According to v2-sregTM, a neutral Va_Ga center (site 2 of 3) in Sr2Au3Ga4Bi in P-4m2, #115 (30 atoms/cell) has an electronic density of states near the Fermi level (within about 0.4 eV) of 0.422 states/eV per atom. At the vdW-DF2 level, a (11-20) slab of CaY2Te3 in P-3m1, #164 (10.9 Å slab) shows an electronic density of states near the Fermi level (within about 0.2 eV) of 0.754 states/eV per atom. According to HSE06, Hf5Ta2C7 in P-1, #2 has an electronic density of states near the Fermi level (within about 0.4 eV) of 0.158 states/eV per atom. At the r2SCAN level, ordered Cd0.4Hg0.6Te in Imm2, #44 shows a mean atomic volume of 35.4 Å3/atom. According to r2SCAN, a neutral Sb_Pt center (site 1 of 5) in LaPt5Sb in P-1, #2 (42 atoms/cell) has an electronic density of states near the Fermi level (within about 0.4 eV) of 0.403 states/eV per atom. According to HSE06, a neutral Pt_Th center in ThPtIn in P-62m, #189 (27-atom cell, chemical potentials of the pure elements) (remark: doubtful: it includes the strain energy of another functional's geometry) has an E_f of 2.54 eV. At the PBEsol level, In2GaP2As in Cm shows a bulk modulus K of 68 GPa. According to r²SCAN+D3(BJ), a 2D form of bismuth selenoiodide in P21/m, #11 (2 layers thick) has an ionization potential (IP) of 6.26 eV. When BiSeI (Pnma) is measured, the ionisation energy is 6.3 eV (approximate; BiOI contamination observed on sample surface).